DFT results

Ag2InGaTe4 [I-42m] by PBEsol → shear modulus (Hill average) 15.30 GPa, Young's modulus (Hill average) 41.40 GPa, elastic constant C11 59.05 GPa, elastic constant C12 40.32 GPa, elastic constant C13 40.75 GPa, elastic constant C33 60.49 GPa
CdScPdNi [F-43m] by LDA → density of states within about 0.2 eV of the Fermi level 0.634 states/eV per atom, mean Fermi velocity 5.373 10⁵ m/s
Hg8SeTe7 [Pmm2], under biaxial strain of +2.4% in the (001) plane, other dimensions fixed by PET-OMAD-S (machine-learned potential) → energy relative to the unstrained cell 9.808 meV/atom, mean in-plane stress, positive in tension 1.854 GPa
Ta5S8 [C2/m] by r²SCAN+D3(BJ) → density of states within about 0.4 eV of the Fermi level 0.316 states/eV per atom
In2Ga2BAs5 [R3m] by HSE06 → calculated band gap 0.00 eV
SrTiH4 [R-3m], at 2 GPa by PBEsol → volume 10.1 Å³/atom
C2H7N3O2 [P-1], (010) in-plane biaxial strain of +2.4% by rVV10 (remark: doubtful: two programs disagree under rVV10) → hole mass (harmonic mean over directions) 4.007 m_e
Ca4PtAg [C2/c] by PET-OMat-S (machine-learned potential) → volume 30.6 Å³/atom